Computed values

Si on Al's site at the 1/2⟨110⟩ 60° dislocation in Al in Fm-3m (Burgers vector 1/2⟨110⟩, line along ⟨110⟩, glide plane (111), one defect per 8.5 Å of line) was studied in DFT-PBEsol (remark: the same calculation in r2SCAN missed its lab check), where its defect–dislocation interaction energy, with attraction counted as positive equals 0.15 eV. Within dielectric-dependent r2SCAN hybrid on r2SCAN geometries, substitutional Ni on the Si site at the C core of the basal 90° Shockley partial dislocation in carborundum (SiC) in P6₃mc (4H polytype, Burgers vector 1/3⟨1-100⟩, line along ⟨11-20⟩, glide plane (0001), core structure: glide set, with the double-period reconstruction, one defect per 12.3 Å of line) (remark: the same calculation in r2SCAN missed its lab check in Si) is found to have a defect–dislocation binding energy for q = -1, positive for attraction of 1.09 eV.